Crystal & Space group & System & Method & Remark & Energy relative to the Fmm2 order with 33% unlike pairs [meV/atom] \\
\hline
Ca8Pd5AuZn2 & Fmm2 & Fmm2 order with 50% unlike pairs & r2SCAN+SOC & doubtful: it includes the strain energy of another functional's geometry & 14.12 \\